formula & symmetry & system & functional & remark & result \\
\hline
RuPt2NiAl4 & I4/mmm & - & SOGGA & - & density of electronic states g(E) within roughly 0.4 eV on either side of the Fermi level 0.333 states/eV per atom \\
Mo2Ru2CN & Pm & Ru_{Mo}⁰ (next to 2 C and 1 N), relative to the pure elements, supercell of 36 atoms & PBEsol & doubtful: it relaxed to a cell whose proportions differ from the given one's by over 8% & formation energy 0.9 eV \\
Ge5Si3 & Pm & - & LDA & - & computed HOMO-LUMO energy gap ΔE_HL 0.132 eV; computed largest gap near E_F 0.214 eV \\
CoNiPtCu4 & C2/c & - & PBEsol & - & E_form 0.0 eV per atom \\
InGaAl4Sb6 & Pm & neutral Al-on-In antisite, 48-atom cell, from the pure elements & PBEsol & - & formation energy -0.2 eV \\
TiMo2Ga2 & P4/mbm & (101) surface, slab thickness = 9.1 Å & r2SCAN-L & doubtful: the cells may differ in a second way, such as a distortion that only some of them made, so their differences needn't come from the stated change & density of electronic states g(E) within roughly 0.2 eV on either side of the Fermi level 0.625 states/eV per atom \\
Sc4ZnC2Bi & P-6m2 & - & PBEsol & - & density of electronic states g(E) within roughly 0.2 eV on either side of the Fermi level 0.673 states/eV per atom; arithmetic mean of the Voigt and Reuss shear moduli 43.81 GPa; Young's modulus (Voigt–Reuss–Hill average) 112.6 GPa; stiffness matrix element C11 185.2 GPa; stiffness matrix element C12 63.74 GPa; stiffness matrix element C13 44.51 GPa \\
RhPtGa4 & P4/mmm & Zn substituting for Ga, 1 in 16 & r2SCAN & - & ΔE_sub 0.3 eV \\
InSiTe3 & P-31m & Re_{Si}, 25% Re doping & r2SCAN+rVV10 & - & computed HOMO-LUMO energy gap ΔE_HL 0.000 eV \\
AgAu3Al4S2Te6 & P1 & - & PET-OMAD-S+D3(BJ) (machine-learned potential) & doubtful: the cell and its end members may not have kept one structure & mixing energy relative to Ag2Al2STe3 and Au2Al2STe3 in the P1 structure 19.57 meV atom⁻¹ \\
Sb2S3 & - & neutral Sb-on-S antisite (3-fold site) in a sheet, 30-atom cell, Sb-rich & PET-OMat-S (machine-learned potential) & - & formation energy 1.0 eV \\
Y5ErO9 & P31m & middle one of the dopant pairs & PBEsol & - & net spin magnetization integrated over the cell 6 μB; maximum local spin moment 2.857 μB \\